Formula	Space group	System	Theory	Remark	Result	measured
Zr3MoCN3	Amm2, #38	-	DFT (r2SCAN)	-	density 7.455 g/cc; average distance from each atom to its closest neighbor 2.223 Å; a-axis lattice constant 3.222 Å; b 6.409 Å; c 9.141 Å; ⟨d⟩ from the Mo site to its 6 NNs 2.284 Å	-
Hf2Ti2O	P-3m1, #164	-	DFT (r2SCAN)	-	density 9.472 g/cc; average distance from each atom to its closest neighbor 2.555 Å; a-axis lattice constant 3.107 Å; c 9.829 Å; ⟨d⟩ from the Ti site to its 12 NNs 3.013 Å	-
quaternary Heusler MnCoNiSn	-	(001) in-plane biaxial strain of +0.5%	DFT (r2SCAN)	-	density 8.753 g/cc; average distance from each atom to its closest neighbor 2.618 Å; minimum first-shell distance around Mn 2.618 Å; maximum distance from Mn to its first-shell neighbors 2.618 Å; out-of-plane strain ε_⊥ for the (001) orientation -0.554 %	-
BaCa2Si6	R-3	-	DFT (r2SCAN)	-	density 3.099 g/cc; average distance from each atom to its closest neighbor 2.650 Å; a-axis lattice constant 6.815 Å; c 15.43 Å; mean nearest-neighbour (NN) distance of barium for a coordination number of 6 3.193 Å; mean nearest-neighbour (NN) distance of calcium for a coordination number of 6 3.108 Å	-
SrCaO4	P2/c, #13	-	hybrid DFT (HSE06)	-	density 3.813 g/cc; average distance from each atom to its closest neighbor 1.800 Å; a-axis lattice constant 6.952 Å; b 3.760 Å; c 7.206 Å; lattice angle β of the conventional cell 117.6 deg	-
MgHf2C	R-3m, #166	-	DFT (r2SCAN)	-	density 9.053 g/cc; average distance from each atom to its closest neighbor 2.507 Å; a-axis lattice constant 3.274 Å; c 23.31 Å; ⟨d⟩ from the Hf site to its 3 NNs 2.258 Å	-
TaIr3	P63/mmc, #194	-	DFT (r2SCAN)	-	density 21.24 g/cc; average distance from each atom to its closest neighbor 2.735 Å; a-axis lattice constant 5.540 Å; c 4.456 Å; ⟨d⟩ from the Ir site to its 12 NNs 2.754 Å	TaIr3 (Pm-3m): density = 20.6 g/cm³ (approximate)
LuScV2O8	I-4, #82	-	DFT (PBEsol)	-	density 5.798 g/cc; average distance from each atom to its closest neighbor 1.811 Å; a-axis lattice constant 4.896 Å; c 10.75 Å; ⟨d⟩ from the Sc site to its 8 NNs 2.234 Å	-
CaCu4Cd	F-43m, #216	-	DFT (r2SCAN)	-	density 7.313 g/cc; average distance from each atom to its closest neighbor 2.672 Å; a-axis lattice constant 7.175 Å; ⟨d⟩ from the Cd site to its 16 NNs 3.006 Å	-
LuZrPd2Sb2	P-3m1, #164	-	DFT (PBEsol)	-	density 10.07 g/cc; average distance from each atom to its closest neighbor 2.794 Å; a-axis lattice constant 4.596 Å; c 6.509 Å; ⟨d⟩ from the Lu site to its 14 NNs 3.215 Å	-
GdFe2	Fd-3m, #227	-	DFT (PBEsol)	not the ground state	density 9.892 g/cc; average distance from each atom to its closest neighbor 2.663 Å; a-axis lattice constant 7.122 Å; ⟨d⟩ from the Gd site to its 16 NNs 2.985 Å	a = 7.39 Å (MgCu2 type (C15), X-ray diffraction)
LiTaOsGe	F-43m, #216	-	DFT (r2SCAN)	-	density 13.09 g/cc; average distance from each atom to its closest neighbor 2.648 Å; a-axis lattice constant 6.115 Å; ⟨d⟩ from the Ge site to its 8 NNs 2.648 Å	-
ScPd6Sb	P4/mmm, #123	-	DFT (r2SCAN)	-	density 10.51 g/cc; average distance from each atom to its closest neighbor 2.794 Å; a-axis lattice constant 5.625 Å; c 4.023 Å; ⟨d⟩ from the Sc site to its 12 NNs 2.811 Å	-
MgYCu2Si2	P-3m1, #164	-	DFT (r2SCAN)	-	density 4.996 g/cc; average distance from each atom to its closest neighbor 2.534 Å; a-axis lattice constant 4.097 Å; c 6.780 Å; ⟨d⟩ from the Cu site to its 3 NNs 2.380 Å	-
VW	R-3m	4 + 4 superlattice	DFT (r2SCAN)	-	density 13.34 g/cc; average distance from each atom to its closest neighbor 2.558 Å; a-axis lattice constant 4.388 Å; c 21.03 Å; mean nearest-neighbour (NN) distance of tungsten for a coordination number of 8 2.683 Å; mean nearest-neighbour (NN) distance of vanadium for a coordination number of 8 2.653 Å	-
CuHg2AlSe4	I-4	-	DFT (r2SCAN)	-	density 6.644 g/cc; average distance from each atom to its closest neighbor 2.479 Å; a-axis lattice constant 5.915 Å; c 11.54 Å; ⟨d⟩ from the Se site to its 4 NNs 2.548 Å	-
Ga2Al2N3Sb	Cmm2, #35	-	DFT (r2SCAN)	-	density 5.092 g/cc; average distance from each atom to its closest neighbor 2.049 Å; a-axis lattice constant 6.737 Å; b 7.065 Å; c 4.895 Å; ⟨d⟩ from the Sb site to its 4 NNs 2.437 Å	-
CaScTeSe	R3m, #160	-	DFT (r2SCAN)	-	density 4.742 g/cc; average distance from each atom to its closest neighbor 2.868 Å; a-axis lattice constant 4.124 Å; c 20.80 Å; ⟨d⟩ from the Sc site to its 6 NNs 2.876 Å	-
TaCu	P-6m2, #187	-	DFT (r2SCAN)	-	density 13.33 g/cc; average distance from each atom to its closest neighbor 2.771 Å; a-axis lattice constant 2.771 Å; c 4.580 Å; ⟨d⟩ from the Cu site to its 12 NNs 2.782 Å	-
Mg3PBrI2	Pm, #6	-	DFT (r2SCAN)	-	density 3.136 g/cc; average distance from each atom to its closest neighbor 2.578 Å; a-axis lattice constant 6.990 Å; b 4.327 Å; c 7.661 Å; lattice angle β of the conventional cell 90.76 deg	-
Ag2S	C2/m, #12	-	rVV10	-	density 6.762 g/cc; average distance from each atom to its closest neighbor 2.584 Å; mean nearest-neighbour (NN) distance of silver for a coordination number of 6 2.797 Å	Ag2S (P21/c): density = 7.23 g/cm³ (298 K)
K2LiAlH6	Fm-3m, #225	(001) in-plane biaxial strain of -0.8%	DFT (r2SCAN)	-	density 1.685 g/cc; average distance from each atom to its closest neighbor 1.996 Å; minimum first-shell distance around Li 2.086 Å; maximum distance from Li to its first-shell neighbors 2.140 Å; out-of-plane strain ε_⊥ for the (001) orientation 0.676 %	unstrained K2LiAlH6 (R-3m): density = 1.571 g/cm³
CaMg2AsP	P3m1, #156	periodic 3/3 multilayer	DFT (r2SCAN)	-	density 2.885 g/cc; average distance from each atom to its closest neighbor 2.689 Å; a-axis lattice constant 4.287 Å; c 21.11 Å; mean nearest-neighbour (NN) distance of arsenic for a coordination number of 7 2.822 Å; mean nearest-neighbour (NN) distance of phosphorus for a coordination number of 7 2.786 Å	-
AgHgBiF6	P3, #143	-	DFT (PBEsol)	-	density 8.646 g/cc; average distance from each atom to its closest neighbor 2.395 Å; a-axis lattice constant 6.220 Å; c 3.620 Å; ⟨d⟩ from the Ag site to its 6 NNs 2.425 Å	-